- the gas-phase dissociative ionization e⁻ + InH2(NMe3) → InH2 + NMe3⁺ + 2 e⁻: PBE0-D3(BJ)//ωB97X-D3(BJ) (remark: not checked against measurements) thermochemical threshold energy at 0 K 8.31 eV
- Nd-doped anatase TiO₂ with 2 Nd substituting for Ti and 1 oxygen vacancy per 12 formula units, lowest arrangement found, stress-free, space group P1, the ideal anatase cell's axes a ≤ b, single domain at 0 K and fixed strain: r²SCAN+rVV10 with PBEsol's Born charges and ε∞ (remark: this method missed its lab check; the anatase cell is partly reconstructed) lowest principal static permittivity 20.1, middle principal static permittivity 25.7, highest principal static permittivity 30.7
- SnMo₆Se₈ (R-3), r2SCAN structure: r²SCAN ballistic conductance per area (across the (0001) plane) 0.149 ×10¹⁵ S/m², ballistic conductance per area (across the (10-10) plane) 0.115 ×10¹⁵ S/m², ballistic conductance per area (across the (11-20) plane) 0.114 ×10¹⁵ S/m², ballistic conductance per area (across the (10-11) plane) 0.129 ×10¹⁵ S/m²
- SiMe2(NMe2)2 adsorbed on amorphous HfO2 with 6.7 OH per nm², coverage 0.84 per nm², intact: ωB97M-V//r²SCAN+rVV10 (remark: not checked against measurements; one small patch, and a learned potential made the glass) adsorption energy (negative if bound) -1.37 eV